Calculated properties

crystal & symmetry & case & functional & remark & result \\
\hline
KSnP & P63mc & on the lattice of KSnAs & PBEsol & - & average nearest-neighbor distance ⟨d$_{NN}$⟩ 2.864 Å; average nearest-neighbor distance at the 3-coordinate P site 2.677 Å \\
ordered Hf$_{0.5}$Ti$_{0.5}$O$_{2}$ & I4$_{1}$/amd, tetragonal & at the lattice parameters of HfSiO$_{4}$ & PBEsol & - & average nearest-neighbor distance ⟨d$_{NN}$⟩ 1.785 Å; average nearest-neighbor distance at the 4-coordinate Ti site 1.738 Å \\
B1 ScN & - & +2% uniaxial deformation along [001], cell otherwise fixed & r²SCAN & - & average nearest-neighbor distance ⟨d$_{NN}$⟩ 2.249 Å; minimum distance from Sc to its nearest neighbors 2.249 Å; longest center-to-vertex distance in the Sc coordination polyhedron 2.294 Å \\
TiC$_{2}$ & P6/mmm, hexagonal & at the lattice parameters of TiB$_{2}$ & PBEsol & - & average nearest-neighbor distance ⟨d$_{NN}$⟩ 1.948 Å; average nearest-neighbor distance at the 3-coordinate C site 1.742 Å \\
PbAg$_{2}$S$_{2}$ & P$\bar{3}$m1, trigonal & at the lattice parameters of BaAg$_{2}$S$_{2}$ & PBEsol & - & average nearest-neighbor distance ⟨d$_{NN}$⟩ 2.745 Å; average nearest-neighbor distance at the 6-coordinate Pb site 3.041 Å \\
LiGa & Fd-3m & -1% biaxial strain in the (001) plane & PBEsol & doubtful & average nearest-neighbor distance ⟨d$_{NN}$⟩ 2.656 Å; minimum distance from Ga to its nearest neighbors 2.656 Å; longest center-to-vertex distance in the Ga coordination polyhedron 2.656 Å; lattice strain Δd/d$_{0}$ of the (001) planes 1.115 % \\
PtS & P42/mmc & -2.25% uniaxial strain along [001], other dimensions held & PBEsol & - & average nearest-neighbor distance ⟨d$_{NN}$⟩ 2.282 Å; minimum distance from Pt to its nearest neighbors 2.282 Å; longest center-to-vertex distance in the Pt coordination polyhedron 2.282 Å \\
InPd$_{2}$Sb & P$\bar{6}$m2, hexagonal & at the lattice parameters of InCu$_{2}$Sb & PBEsol & - & average nearest-neighbor distance ⟨d$_{NN}$⟩ 2.584 Å; average nearest-neighbor distance at the 8-coordinate Pd site 2.636 Å \\